First-principles data

Crystal; Space group; System; Method; Remark; Result
amorphous mixed oxide of indium, gallium and zinc in the atomic proportions 2:1:3; -; "In atom (bonded to 5 O; to 6 O without the defect; 2.57 Å from the defect) at an O vacancy holding two H (charge 0; as two H on metals; the missing O was bonded to 3 In and 1 Zn; nearest metals In at 2.0 Å, In at 2.1 Å, Zn at 2.5 Å, In at 2.6 Å and Zn at 3.2 Å)"; HSE06 on r2SCAN geometries; "such values missed their lab check, which had only other elements; a learned potential made the glass"; C_Q(¹¹⁵In) -272 MHz
m-ZrO2; -; complex formed by magnesium at the zirconium position and tantalum at the zirconium position (MgZr–TaZr), charge -2, spin 1/2, about C1 symmetry, nucleus: Zr with 7 O at 1.98 to 2.37 Å, 3.87 Å from the atom with the most spin; DD-PBE0 on HSE06 geometries; not checked against measurements; quadrupole interaction constant eQV_zz/h for zirconium-91 -31.4 MHz
am-Al2O3 with a surface F concentration of 7.2 at./nm²; -; intact adsorbed RuO4, surface concentration Γ = 0.90 nm⁻²; r2SCAN on r2SCAN+rVV10 geometries; "one small patch, and a learned potential made the glass; the surface is metastable, as it has a lower form"; adsorbate-induced vacuum level shift relative to the adsorbate-free surface -0.74 eV
CH3OH* → CH2OH* + H* on Ru(0001) with 1.9 nm⁻² of preadsorbed 1,3-cyclohexadiene; -; 1.59 nm² cell, chd: 1,3-cyclohexadiene; rev-vdW-DF2; "this method missed its lab check on clean surfaces' barriers; any barrier to entering the layer is left out"; apparent activation energy relative to the gas-phase reactant 0.15 eV
amorphous mixed oxide of indium, gallium and zinc in the atomic proportions 3:1:2; -; "In atom (bonded to 6 O; 3.51 Å from the defect) at an O vacancy holding one H (charge -1; as H on metal; the missing O was bonded to 1 In and 3 Zn; nearest metals Zn at 1.7 Å, Zn at 1.9 Å, In at 2.0 Å, Zn at 2.1 Å and Zn at 3.3 Å)"; LAK on r2SCAN geometries; "such values missed their lab check, which had only other elements; a learned potential made the glass; it may ionize in a larger cell; metals trap two of the electrons, and in HSE06 such forms are almost never as stable as charge +1"; C_Q(¹¹⁵In) -339 MHz
F⁻-induced Si–O bond scission in the SiO2 model cluster SiF3-OSiH3 in water; -; plus 4 explicit H2O, etchant conc. 1 M, proceeding associatively; DLPNO-CCSD(T)/CBS//B3LYP-D4 plus ωB97M-V/SMD solvation; this method missed its lab check; Gibbs free energy of the product complex relative to the separated reactants at 25 °C -20.2 kJ/mol
gas-phase ion-pair formation e⁻ + S(NHMe)(NEtMe) → S(NEtMe)⁻ + NHMe⁺ (rearranged) + e⁻; -; -; ωB97M-V//ωB97X-D3(BJ); not checked against measurements; thermochemical threshold E_th(0 K) 7.00 eV
amorphous mixed oxide of indium, gallium and zinc in the atomic proportions 2:1:1; -; "O atom (neighbours Zn at 1.87 Å (which has 4 O), Ga at 1.93 Å (5 O), In at 2.11 Å (5 O); 2.56 Å from the defect) at interstitial H (charge -1; as H on metal; nearest metals In at 1.8 Å, In at 2.1 Å, In at 2.8 Å, Ga at 3.1 Å and In at 3.2 Å)"; r²SCAN; "such values missed their lab check; a learned potential made the glass; usually not the lowest form at this charge"; "¹⁷O quadrupole coupling C_Q (eQV_zz/h) 5.07 MHz; EFG asymmetry parameter η 0.52"
bare monoclinic HfO2(001); -; O atom (bonded to O, and to O of the surface) of intact adsorbed O3, coverage 0.95 per nm²; r2SCAN ΔSCF on r2SCAN+rVV10 geometries; "its lab check passed, but had no case like this; the surface is metastable, as it has a lower form; at best metastable, as a reacted form is lower; a bond of the surface opens; less sure, as electrons probably drifted into a level that the hole pulls down"; "O 1s binding energy (referenced to the vacuum level of the adsorbate-free surface, calibrated to one measured line) 540.76 eV; XPS chemical shift of O 1s from the substrate component 4.71 eV; final-state (screening) contribution to the O 1s binding energy shift from the substrate line 0.55 eV"
Ti interstitial embedded within the layer of free-standing monolayer TiS3; -; -; dielectric-dependent range-separated hybrid r2SCAN; "depends on the cell's size; the same atoms are lower as another defect; such values missed their lab check"; "charge-state transition level (2+/+) referenced to the VBM 0.43 eV; charge-state transition level (2+/+) under the CBM 1.08 eV; vacuum-aligned ε(+2/+1) -5.60 eV"
wurtzite (B4) ZnO with a bare (10-10) surface; -; "surface Zn atom (bonded to 3 O, and to F of the adsorbate; 0.1 Å above the adsorbate-free surface's top heavy atom; Zn-O 1.96 to 2.09 Å, Zn-adsorbate F 1.90 Å) beside reacted NF3 (split into FN (on O) and 2 × F (on Zn)), surface concentration Γ = 0.75 nm⁻²"; HSE06 ΔSCF on r2SCAN+rVV10 geometries; "its lab check passed, but had no case like this; its calibration, in a metal, may not carry over; other products may be lower"; Zn 2p3/2 binding energy (referenced to the vacuum level of the adsorbate-free surface, calibrated to one measured line) 1026.95 eV
hexagonal La2O3; P-3m1; vanadium (V, which isn't a vacancy) on La's site, charge +2, atom: O with 1 V at 1.72 Å and 3 La at 2.68 to 2.95 Å, 1.7 Å from the defect; PBEsol ΔSCF on r2SCAN geometries; such values missed their lab check; "O 1s XPS chemical shift vs. the equivalent site in the defect-free crystal 1.53 eV; O 1s core-level shift with respect to the site-averaged pristine bulk value 1.66 eV"
added chlorine atom in amorphous Ta50N32O18; -; in one cell, at the highest saddle of the easiest endless path, with nearby atoms Ta 2.32, Ta 2.43, N 2.53, N 2.54, Ta 2.68, Ta 2.78 Å away, without zero-point energy; r²SCAN; "not checked against measurements; for H in metallic glasses such barriers are mostly above the measured ones; a learned potential made the glass"; per-atom permeation barrier relative to gaseous Cl2 2.70 eV
the gas-phase protolysis MoOCl3 + HN(CH3)2 → MoO(N(CH3)2)Cl2 + HCl; -; -; r2SCAN-D4//ωB97X-D3(BJ); the same calculation in ωB97M-V missed its lab check on transition metals' reaction enthalpies; ΔH_r(T = 298 K) -3.0 kJ/mol
B3 AlP; -; silver at an interstitial site (Ag_i), at the chemical-potential limit giving the lowest formation energy, Δμ(Ag) = 0 eV (elemental reference); r2SCAN with HSE06 band edges + a hydrogenic model with r2SCAN's band mass; "a lower state may be missing; not checked against measurements"; charge-state 0 formation energy (E_F at the VB maximum) 3.07 eV
C1 Mo1; P-6m2; tin at an interstitial site (Sn_i); r²SCAN; "not checked against measurements; it pushes an atom of C off its site"; solution energy of Sn relative to bulk Sn 11.64 eV
Pb adatom on free-standing 1H-phase MoS2 monolayer with three missing S columns about a single ring; -; -; RPBE on r2SCAN+rVV10 geometries; "not checked against measurements; leaving the opening costs more"; cross-layer diffusion barrier starting at the landing site 3.58 eV
hydroxylated (111) surface of bixbyite-type In2O3 with a bridging OH coverage of 3.4 nm⁻²; -; "Ga atom (in C2H6GaO; bonded to O and C, and to 2 O of the surface) of the adsorbed product of the step O-GaEt2* + H2O → O-GaEt(OH)* + C2H6 (earlier: GaEt3 binds at O-H and loses Et as C2H6), surface concentration Γ = 0.56 nm⁻²"; HSE06 ΔSCF on r2SCAN+rVV10 geometries; "not checked against measurements; the product may have lower forms"; ΔE_B Ga 2p3/2 relative to GaEt3 in the gas phase, Ga with 3 C neighbours -1.25 eV
hydroxylated anatase TiO2(001), with 4.7 terminal OH per nm²; -; "O atom (in C6H15O3Ti; bonded to C and Ti, and to Ti of the surface) of the adsorbed product of the step O-H* + Ti(OEt)4 → O-Ti(OEt)3* + EtOH, coverage 0.78 per nm²"; r2SCAN+rVV10; "the real surface's full reconstruction is left out; the product may have lower forms"; "bond length d(O-C) 1.44 Å; bond length d(O-Ti) 1.98 Å; bond length between adsorbate O and surface Ti 2.00 Å; z − z(top heavy atom of the adsorbate-free surface) 0.4 Å"
the intermediate in the aqueous cleavage of the Si-O bond of Si(OSiH3)2(CH3)-OSiH3 (a cluster model of a low-k organosilicate) by H2F3⁻; -; "3 further explicit waters, etchant at 1 mol/L, associative path; at this point: adduct"; B3LYP-D4/C-PCM; -; ∠(new ligand–central atom–leaving group) 87 degrees
bare TiN (100) substrate; -; "C atom (in C4H12NSi; bonded to 2 H, N and C; one of 2 alike) of the adsorbed product of the step SiH2(NEt2)2 → SiH2(NEt2)* + NEt2*, surface concentration Γ = 0.86 nm⁻²"; PBEsol ΔSCF on r2SCAN+rVV10 geometries; "not checked against measurements; the program warned about the relaxation's electronic state; the product may have lower forms; the hole is probably overscreened in this small cell"; core-level C 1s binding-energy shift (relative to C bonded to 2 H, N and C in gaseous SiH2(NEt2)2, after adding the adsorbate-free surface's work function) -1.35 eV
short-circuited Rh/o-Hf0.5Zr0.5O2/Rh heterostructure (polar Pca2_1 phase, all layers (111)-oriented); -; 6 cation planes thick, ordered alloy, fcc Rh strained to fit the film, abrupt single-domain model, polarization counted from cubic fluorite, with 1 O added for each outermost cation at its top interface, polarized away from the top interface; RPBE on r2SCAN+rVV10 geometries; not checked against measurements; internal electric field along the film normal (positive along the polarization) -3.8 MV/cm
Al1 N1; -; cobalt at the aluminum position (CoAl), charge 0, spin 2, about Cs symmetry, nucleus: Al with 4 N at 1.88 to 1.90 Å, 3.12 Å from the atom with the most spin, mean of 2 alike; DD-PBE0 on HSE06 geometries; the isotropic part lacks core polarization; "²⁷Al Fermi contact coupling A_iso 1.36 MHz; ²⁷Al dipolar hyperfine coupling b (A_∥ = a_iso + 2b) 0.65 MHz"
gaseous ZnEt(NH2); -; name: amido(ethyl)zinc; binary-encounter-Bethe (BEB) theory on G0W0 levels//ωB97X-D3(BJ); not checked against measurements; electron energy at the ionization cross section maximum 81 eV